Calculated properties

When the CsBr₃ (001) surface [Pnma] (thickness t = 14.3 Å) is calculated with r2SCAN+SOC, the VBM depth below vacuum is 6.6 eV.
We ran HISS on the (010) surface of Sc2Ge2Se5 [Cm] (10.9 Å film) and found that its VBM depth below vacuum is 5.6 eV.
When the K₂SnBr₄ (100) surface [C2/m] (thickness t = 6.2 Å) is calculated with r2SCAN, the VBM depth below vacuum is 5.2 eV.
We ran optB88-vdW on the La₂Pt₂SbP (112̄0) surface [P3m1] (thickness t = 4.4 Å) and found that its VBM depth below vacuum is 3.4 eV.
When the LaCuO₃ (010) surface [Pbcm] (thickness t = 12.6 Å) is calculated with HSE06, the VBM depth below vacuum is 5.6 eV.
We ran HSE06 on the UBi₂O₆ (112̄0) surface [P3̄m1] (thickness t = 5.8 Å) and found that its VBM depth below vacuum is 6.9 eV.
We ran HSE06 on the (010) surface of AgH3NBr [P21/m] (8.9 Å film) and found that its VBM depth below vacuum is 6.0 eV.
When the KTlCl₂ (112̄0) surface [R3m] (thickness t = 10.8 Å) is calculated with BLYP, the VBM depth below vacuum is 5.5 eV.
When the La₂AsSb (112̄0) surface [P6₃/mmc] (thickness t = 8.8 Å) is calculated with HISS (remark: doubtful: this k-mesh is coarse for a metal), the VBM depth below vacuum is 3.7 eV.
We ran HSE06 on the HgGa₄As₄S (112̄0) surface [R3m] (thickness t = 8.0 Å) and found that its VBM depth below vacuum is 5.6 eV.
When the UTi₂O₆ (110) surface [C2/m] (thickness t = 6.8 Å) is calculated with PBEsol+SOC, the VBM depth below vacuum is 4.0 eV.
When the HgZnS₂ (010) surface [Pmc2₁] (thickness t = 6.9 Å) is calculated with HSE06, the VBM depth below vacuum is 6.3 eV.
When the RbKZn₂P₂ (112̄0) surface [P3̄m1] (thickness t = 8.1 Å) is calculated with HSE06, the VBM depth below vacuum is 4.0 eV.
When the CdHgZnSe₃ (010) surface [Cm] (thickness t = 8.4 Å) is calculated with SCAN+rVV10, the VBM depth below vacuum is 5.8 eV.
We ran PBEsol on the (10-11) surface of SrAs2O6 [P63/mcm] (5.9 Å film) and found that its VBM depth below vacuum is 7.1 eV.
When a (100)-oriented film of Ba₂MgF₆ (slab thickness of about 8 Å, indexed in the ordered cell, F atoms nearest the surface replaced with Br) is calculated with PBEsol, the VBM depth below vacuum is 6.6 eV.